Simulation summary

crystal  space group  theory  remark  result
rhombohedral LuScN₂  R3m  DFT-PBEsol  -  density of states within about 0.4 eV of the Fermi energy 0.056 states/eV per atom
orthorhombic ordered ZrMo₀.₅W₀.₅Ge₂Si₂  C222  DFT-PBEsol  -  density of states within about 0.4 eV of the Fermi energy 0.339 states/eV per atom; G_Hill 97.63 GPa; Hill Young's modulus EH 241.1 GPa; Poisson's ratio νH in the Hill approximation 0.235; longitudinal wave velocity of the polycrystalline aggregate 6.035 km/s; aggregate shear-wave velocity VS 3.553 km/s
tetragonal RhNiMg₂  P4/mmm  WC  -  density of states within about 0.4 eV of the Fermi energy 0.518 states/eV per atom
tetragonal Pt₄NiHg  P4/mmm  optB88-vdW  -  density of states within about 0.4 eV of the Fermi energy 1.038 states/eV per atom; spin polarisation in the vicinity of the Fermi level -14.75 %; maximum local spin moment 0.750 μB
orthorhombic VPtSi  Pnma  DFT (LDA)  not the ground state  density of states within about 0.4 eV of the Fermi energy 0.876 states/eV per atom; spin polarisation in the vicinity of the Fermi level 9.61 %; maximum local spin moment 0.280 μB
orthorhombic Mg₅TiAl₂  C222  PBEsol+SOC  -  density of states within about 0.4 eV of the Fermi energy 0.691 states/eV per atom; maximum local spin moment 0.690 μB; highest atom-resolved orbital moment mL in absolute value 0.013 μB
cubic Ru₄Al₃Ge  Im-3m  DFT (LDA)  -  density of states within about 0.4 eV of the Fermi energy 0.609 states/eV per atom; G_Hill 119.8 GPa; Hill Young's modulus EH 308.5 GPa; highest zone-center phonon frequency of the computed cell 364.5 1/cm; mixing energy relative to RuAl and RuGe in the Pm-3m structure -37.84 meV/atom; Poisson's ratio νH in the Hill approximation 0.288
tetragonal ordered CoNiAs₀.₂₅P₀.₇₅  I4mm  DFT-r2SCAN  doubtful: the average over energy may be far from the value at the Fermi level itself, and can even change the other way  density of states within about 0.4 eV of the Fermi energy 0.356 states/eV per atom
Ti2TaNbGe4As4  I4mm  HSEsol  -  density of states within about 0.4 eV of the Fermi energy 0.219 states/eV per atom
B2 NiMn  -  DFT-HSE06  -  density of states within about 0.4 eV of the Fermi energy 0.142 states/eV per atom; spin polarisation in the vicinity of the Fermi level 98.22 %; maximum local spin moment 4.070 μB
orthorhombic ReIr₅  Cmmm  DFT-r2SCAN  -  density of states within about 0.4 eV of the Fermi energy 0.719 states/eV per atom; highest zone-center phonon frequency of the computed cell 206.8 1/cm
monoclinic Ge₂MnTe₄  C2/m  DFT-PBEsol  -  density of states within about 0.4 eV of the Fermi energy 0.445 states/eV per atom; spin polarisation in the vicinity of the Fermi level 18.45 %; G_Hill 14.91 GPa; Hill Young's modulus EH 39.94 GPa; highest zone-center phonon frequency of the computed cell 211.0 1/cm; maximum local spin moment 3.436 μB
monoclinic La₂Ir₂Pd  C2/m  r2SCAN-L  -  density of states within about 0.4 eV of the Fermi energy 0.583 states/eV per atom
IrGa  Pnma  DFT-r2SCAN  -  density of states within about 0.4 eV of the Fermi energy 0.580 states/eV per atom; highest zone-center phonon frequency of the computed cell 231.8 1/cm
triclinic BaSrGeTe₅  P1  DFT-HSE06  -  density of states within about 0.4 eV of the Fermi energy 0.097 states/eV per atom
Hf6CdAg5  Cmm2  DFT (LDA)  -  density of states within about 0.4 eV of the Fermi energy 0.498 states/eV per atom